Simulation summary

Calculations on Sn₃TeSe₅ [P3m1, no. 156] with r²SCAN+rVV10 yield a density of states within about 0.2 eV of the Fermi energy of 0.124 states/eV per atom.
Calculations on Al₅Ta [R3̄c, no. 167] ([0001] axis strained uniaxially by +0.75%) with DFT-PBE yield a density of states within about 0.4 eV of the Fermi energy of 0.282 states/eV per atom and a uniaxial stress (tension positive) of 1.716 GPa.